With r²SCAN, we obtain for Lu on the Sc site in Sc2Si3 in Fdd2 (substitution level 1/12) a substitution energy of 0.11 eV. Calculations on Zn on the In site (site 2 of 2) in CoIn in P6/mmm (substitution level 1/18) with MACE-MPA-0 (machine-learned potential) yield a substitution energy of 0.04 eV. With HSE06, we obtain for Cd on the Co site in Co3Si in P63/mmc (substitution level 1/18) (remark: doubtful: it includes the strain energy of another functional's geometry) a substitution energy of 1.89 eV. With r²SCAN, we obtain for As on the Al site in Cu2Sb-type manganese aluminum germanide (substitution level 1/8) a substitution energy of 1.22 eV.